Simulation summary

1. β-ZrF<sub>4</sub>(-111) slab, ligand transfer F* + B(CH3)3 → CH3* + BF(CH3)2, which hands CH3 to a top Zr atom (originally bonded to 6 F), 1.80 nm² cell: r²SCAN+rVV10 (remark: this method missed its lab check on barriers; a lower path may exist) ΔE‡ relative to the adsorbed state 0.97 eV, transition-state energy relative to the separated reactants 0.61 eV, activation energy of the reverse reaction, measured from the adsorbed products 0.26 eV, max_(i<j) (E<sub>j</sub> − E<sub>i</sub>) along the reaction path, including desorption 1.21 eV
2. clean InAs(110) surface, etch step HCl(g) → Cl (on 1 In) + H (on 1 As) (HCl splitting its H-Cl bond, starting over In and As), 1.57 nm² cell: RPBE//r²SCAN+rVV10 (remark: not checked against measurements) intrinsic activation barrier (referenced to the adsorbed reactants) 0.03 eV, transition-state energy relative to the separated reactants -0.07 eV, reverse barrier 0.45 eV
3. β-Si<sub>3</sub>N<sub>4</sub>(0001) with F and NH coverages of 6.0 and 6.0 nm⁻², etch step (*N)SiF3 + HCl(g) → *NH + SiClF3(g) (HCl breaking the last Si-N back bond; once the site has reacted with 2 HF), 1.50 nm² cell: RPBE//r²SCAN+rVV10 (remark: r2SCAN+rVV10 missed its lab check on barriers) intrinsic activation barrier (referenced to the adsorbed reactants) 1.38 eV, transition-state energy relative to the separated reactants 1.41 eV, activation energy of the reverse reaction starting from the adsorbed products 2.10 eV
4. amorphous SnO2, reaction Sn-O + H2O → Sn-OH + H-O of one molecule with one Sn-O bond, at one 2.22 Å bond picked as typical, with the attacked Sn bonded to 7 O, and the leaving O to 3 Sn at angles of 113° and 139° to the bond: PBE0-D3(BJ) on r²SCAN+rVV10 geometries (remark: barely checked against measurements; a learned potential made the glass; other bonds change too; probably about 0.2 eV too low, to judge by coupled cluster on molecules; the search is unsure in glasses with a metal; the attacked bond doesn't fully break) activation energy E<sub>a</sub> from the lowest-energy pre-reaction state at the bond 1.36 eV
5. Si(100)(2×1) with two H atoms per dimer (one on each Si), etch step Br2(g) → Br (on a further Si and a further Si) + Br (on a further Si), with the surface's Si-Si parted (the first reaction of Br2 near the Si-Si back bond of (*Si)2SiBr2; once the site has reacted with 1 HBr), 1.18 nm² cell: HSE06-D3(BJ)//r²SCAN+rVV10 (remark: r2SCAN+rVV10 missed its lab check on barriers; a lower path may exist; another bond may react more easily) intrinsic activation barrier (referenced to the adsorbed reactants) 0.57 eV, transition-state energy relative to the separated reactants 0.11 eV, reverse barrier 0.86 eV, overall activation barrier ΔE‡ (largest uphill difference between any state and a subsequent one) 0.57 eV
6. Ge(100)-(2×1), with one H on each dimer atom, etch step (*Ge)2(*GeH)Ge• + CCl4(g) → (*Ge)2(*GeH)GeCl + CCl3(g) (the dangling bond taking Cl from CCl4), 1.28 nm² cell: RPBE//r²SCAN+rVV10 (remark: r2SCAN+rVV10 missed its lab check on barriers; semilocal DFT tends to lower or remove radicals' barriers) intrinsic activation barrier (referenced to the adsorbed reactants) 0.06 eV, transition-state energy relative to the separated reactants 0.19 eV, activation energy of the reverse reaction starting from the adsorbed products 0.82 eV, ΔE<sub>overall</sub> (maximum of later-state minus earlier-state energy, incl. desorption) 0.19 eV
7. bare Cu(111) surface, reaction H2O → OH* + H* (dissociative adsorption), 0.88 nm² cell: RPBE//r²SCAN+rVV10 (remark: r2SCAN+rVV10 missed its lab check on barriers) transition-state energy relative to the adsorbed state 1.44 eV, transition-state energy relative to the separated reactants 1.51 eV, reverse barrier 0.99 eV, E<sub>a</sub>,overall (largest energy increase from any state to a later one) 1.51 eV
8. clean NiAl(110), etch step CHF3(g) → CHF (on 1 Ni) + 2 F (each on 1 Al) (CHF3 breaking its C-F bond), 0.92 nm² cell: rev-vdW-DF2//r²SCAN+rVV10 (remark: not checked against measurements; its electronic state is in doubt) ΔE‡ relative to the adsorbed state 1.02 eV, transition-state energy relative to the separated reactants 0.86 eV, reverse barrier 2.21 eV, E<sub>a</sub>,overall (largest rise from any state to a later one) 1.02 eV